Ni3Co4Fe7 (P4/mmm), -2.25% uniaxial strain along [001] | GGA-PBEsol (remark: doubtful) | energy difference ΔE with respect to the unstrained lattice: 1.237 meV per atom
AlB5N6 (P31m) | GGA-PBE | theoretical VBM–CBM gap: 5.2 eV
Ag6InSi (P4/mmm), +0.5% biaxial strain in the (001) plane | r²SCAN | relative change in the (001) interplanar spacing: -0.684 %
Pt2Ir2GeSi3 (Pm), +2% biaxial strain in the (001) plane | r²SCAN | longest center-to-vertex distance in the Ir coordination polyhedron: 3.060 angstrom | relative change in the (001) interplanar spacing: -1.712 %
InYN2 (R-3m) | GGA-PBEsol | bulk modulus B0: 172 GPa
RhNi (R-3m) | r²SCAN | DOS within ~0.2 eV of EF: 1.010 states/eV per atom | Fermi velocity averaged over the Fermi surface: 4.324 10⁵ m/s | electron spin polarization in an energy window around EF: -39.20 % | maximum local spin moment: 0.952 Bohr magnetons
InGa3Al2Sb6 (P3m1) | GGA-PBE | elastic stiffness coefficient c44: 23.26 GPa | Poisson's ratio (Voigt–Reuss–Hill average): 0.256 | HV (empirical estimate): 3.888 GPa | longitudinal sound speed in the polycrystalline material: 3.996 km s⁻¹ | vt (polycrystal): 2.287 km s⁻¹ | θD from elastic constants: 240.4 K
TiZrBa2O6 (Pmm2), +1.5% shear strain between [001] and [100] | GGA-PBE (remark: doubtful: the cells may differ in a second way, such as a distortion that only some of them made, so their differences needn't come from the stated change) | hole eff. mass (directional harmonic avg.): 1.305 m_e | energy difference ΔE with respect to the unstrained lattice: -5.017 meV per atom | τ_shear: 0.706 GPa
Zn6S5Se (P3m1) | PBEsol+D3 (remark: doubtful: it includes the strain energy of another functional's geometry) | E_form: -0.7 eV/atom
WSTe (P-6m2) | LDA (remark: doubtful: it includes the strain energy of another functional's geometry) | E_form: -0.5 eV/atom
Ge2STe (Pm), +1.6% biaxial strain in the (001) plane, other dimensions held | GGA-PBE | energy difference ΔE with respect to the unstrained lattice: 2.968 meV per atom | mean biaxial stress (tension positive): 1.239 GPa
SnZn2GeN4 (Pc), -1.5% biaxial strain in the (010) plane | GLLB-SC | hole eff. mass (directional harmonic avg.): 0.383 m_e
Mo2Co3Ni3 (P4mm) | SevenNet-0 (machine-learned potential) | E_form: -0.1 eV/atom
TaMoS4, 2D sheet | r²SCAN | WF: 6.1 eV
Ga3InO6 (R3) | PET-OMat-S (machine-learned potential) | volume per atom: 11 Å3/atom
Zr2Al (I4/mcm), -0.8% biaxial strain in the (001) plane | EAM (force field) | energy difference ΔE with respect to the unstrained lattice: 0.773 meV per atom | mean biaxial stress (tension positive): -0.728 GPa